crystal; space group; case; method; remark; result
PdIrSr₂N₂; No. 47; -; HSE06 hybrid DFT; -; calculated bandgap energy 0.00 eV
Ba2PtSe; P4/mmm; -; DFT (PBEsol); -; ΔHf -1.24 eV per atom
SnGe3O4; P1; -; DD-r²SCANH; -; calculated minimum direct energy gap 3.319 eV
ScNaTe₂; No. 166; -; DFT (PBEsol); -; bulk modulus K 35 GPa
Ca2CdI6; C2/m; -; rVV10; -; "reciprocal of the direction-averaged inverse hole effective mass 0.576 m0; GH 8.30 GPa; Young's modulus (Voigt–Reuss–Hill average) 21.46 GPa; Poisson's ratio from the Hill-averaged bulk and shear moduli 0.293"
ZrZn₂O₄; No. 227; -; HSE06+BSE; -; refractive index n at 589 nm with electron-hole interaction 2.083
elemental nitrogen; No. 194; at a pressure of 1.5 GPa; r²SCAN+D3(BJ); -; lowest zone-centre optic mode frequency (negative when imaginary) -65.33 cm-1
Zr3B4; Immm; -; PET-OMAD-S (machine-learned potential); -; mean atomic volume 11.8 A^3/atom
Al₃GaN₄; No. 121; -; DFT (PBEsol); -; "c33 283.1 GPa; c44 171.9 GPa; Poisson's ratio from the Hill-averaged bulk and shear moduli 0.256; empirical-model Hv 17.46 GPa; vL (polycrystal) 9.373 km/s; aggregate shear-wave velocity VS 5.370 km/s"
Pb₂CdSe₃; No. 164; -; DFT (PBEsol); -; ΔHf -0.51 eV per atom
LaGaSe2; Pmn21; -; HISS; -; "aggregate shear-wave velocity VS 2.510 km/s; θD from elastic constants 283.8 K"
B₅N₄P; No. 82; uniaxial strain ∥ [001]: +2.4%; r2SCAN meta-GGA; -; mean atomic volume 7.1 A^3/atom
Sn₂SrRb₂Se₄; No. 12; -; DFT (PBEsol); -; mean atomic volume 32.1 A^3/atom
In₂PSb; No. 122; -; TASK; -; reciprocal of the direction-averaged inverse hole effective mass 0.128 m0
Li₄NF; No. 166; -; PET-MAD-S 1.6 (machine-learned potential); -; ΔHf -1.28 eV per atom
Sn₂InFe₃; No. 191; -; r2SCAN meta-GGA; not the ground state; magnetic moment 1.09 μB per atom
WRu3N4; P3m1; -; r2SCAN meta-GGA; -; ΔHf 0.24 eV per atom
ZnPd₅Se; No. 123; -; r2SCAN meta-GGA; without LO-TO splitting; maximum zone-center phonon frequency (no LO-TO splitting) 219 cm-1
RhPtGe; F-43m; -; SCAN; doubtful: it includes the strain energy of another functional's geometry; ΔHf -0.61 eV per atom
Ag₂La₂Mg₂Si₃Ge; No. 5; -; SevenNet-0 (machine-learned potential); -; bulk modulus K 76 GPa
NiSrP; No. 187; -; DFT-LDA; -; "DOS within ~0.2 eV of EF 0.624 states/eV per atom; mean magnitude of the group velocity on the Fermi surface 4.340 10⁵ m/s"
PdPtSn2; Pmn21; -; revTPSS; doubtful: it includes the strain energy of another functional's geometry; ΔHf -0.61 eV per atom
HfSc2Au; P4/mmm; -; MS-B86bl; -; ΔHf -0.42 eV per atom
RhLiF₄; No. 65; uniaxial strain ∥ [010]: +2.4%, transverse dimensions constant; r2SCAN meta-GGA; -; calculated bandgap energy 1.63 eV